Computed values

GGA-PBEsol gives Co dopant at the fcc-Cu Σ27[1-10](115) STGB (solute coverage of one atom per 1.00 nm²) (remark: the same calculation in r2SCAN missed its lab check) a segregation energy from a substitutional site in bulk Cu (negative if bound) (most stable site) of 0.10 eV.